Simulation summary

Formula & Space group & System & Theory & Remark & Result \\
\hline
SbAs & Pmma & Pmma order with 33% unlike pairs & rev-vdW-DF2 & doubtful & electronic DOS in a window of about ±0.4 eV centered on the Fermi energy 0.218 states/eV per atom \\
hexagonal Laves phase Mn2Co3Ge & P63/mmc & -1.5% biaxial strain in the (11-20) plane & DFT-HSE06 & - & electronic DOS in a window of about ±0.4 eV centered on the Fermi energy 0.304 states/eV per atom; spin polarization P close to the Fermi level -14.25 %; largest local magnetic moment (spin contribution) 4.160 μB; E$_{strain}$ 5.042 meV atom⁻¹; mean biaxial stress (tension positive) -4.257 GPa \\